1. tetragonal Ti3Cu2 intermetallic [I4/mmm], point defect Cl_i: r2SCAN binding energy of one added Cl atom 0.95 eV, volume that one added Cl atom takes up 18.8 Å³, change of the cell's net moment with one Cl atom added 0.97 μB
2. monoclinic BaAu2Zn3 intermetallic [C2/m], point defect Cl_i: r2SCAN binding energy of one added Cl atom 1.99 eV, volume that one added Cl atom takes up 31.0 Å³, change of the cell's net moment with one Cl atom added 0.00 μB
3. hexagonal TaNi6Al intermetallic [P6_3/mmc], point defect Cl_i: r2SCAN binding energy of one added Cl atom -5.15 eV, volume that one added Cl atom takes up 20.7 Å³, change of the cell's net moment with one Cl atom added 0.00 μB
4. orthorhombic YTa2N4 (yttrium tantalum nitride) [Cmcm], point defect Cl_i: r2SCAN (remark: with one N atom pushed out of its site, with the framework broken) binding energy of one added Cl atom -4.83 eV
5. rhombohedral V5Al2C3 (vanadium aluminum carbide) [R-3m], point defect Cl_i: r2SCAN binding energy of one added Cl atom -3.39 eV, volume that one added Cl atom takes up 18.4 Å³, change of the cell's net moment with one Cl atom added 0.00 μB
6. tetragonal Hf5Si4 (hafnium silicide) [P4_12_12], point defect Cl_i: r2SCAN binding energy of one added Cl atom -1.50 eV, volume that one added Cl atom takes up 20.8 Å³, change of the cell's net moment with one Cl atom added 0.00 μB
7. PbO2 [Pnma], interstitial Cl: r2SCAN binding energy of one added Cl atom -1.20 eV, volume that one added Cl atom takes up 24.4 Å³, change of the cell's net moment with one Cl atom added 0.00 μB
8. orthorhombic Pt3Si2 (platinum silicide) [Cmcm], point defect Cl_i: r2SCAN (remark: with the framework broken) binding energy of one added Cl atom -2.08 eV
9. α-Sr2V2O7 [P-1], interstitial Cl: r2SCAN binding energy of one added Cl atom -1.63 eV, volume that one added Cl atom takes up 22.0 Å³, change of the cell's net moment with one Cl atom added 1 μB
10. trigonal Ti6N (titanium nitride) [P-31m], point defect Cl_i: r2SCAN binding energy of one added Cl atom 0.82 eV, volume that one added Cl atom takes up 15.8 Å³, change of the cell's net moment with one Cl atom added 0.00 μB
11. L12 Cu3Al, point defect Cl_i: r2SCAN binding energy of one added Cl atom -4.07 eV, volume that one added Cl atom takes up 30.1 Å³, change of the cell's net moment with one Cl atom added 0.00 μB
12. tetragonal Mo2Si (molybdenum silicide) [I4/mcm], point defect Cl_i: r2SCAN binding energy of one added Cl atom -4.57 eV, volume that one added Cl atom takes up 23.0 Å³, change of the cell's net moment with one Cl atom added 0.00 μB
13. Zr5N2 [C2/c], interstitial Cl: r2SCAN binding energy of one added Cl atom 1.01 eV, volume that one added Cl atom takes up 11.3 Å³, change of the cell's net moment with one Cl atom added 0.00 μB
14. orthorhombic MnFe5 intermetallic [Amm2], point defect Cl_i: r2SCAN binding energy of one added Cl atom -2.15 eV, volume that one added Cl atom takes up 20.2 Å³, change of the cell's net moment with one Cl atom added -0.53 μB
15. tetragonal ScMgAl2 intermetallic [P4/mmm], point defect Cl_i: r2SCAN binding energy of one added Cl atom -1.63 eV, volume that one added Cl atom takes up 27.8 Å³, change of the cell's net moment with one Cl atom added 0.00 μB
16. tetragonal ZnBe3O4 (zinc beryllium oxide) [I-42m], point defect Cl_i: r2SCAN binding energy of one added Cl atom -6.58 eV, volume that one added Cl atom takes up 20.4 Å³, change of the cell's net moment with one Cl atom added 1 μB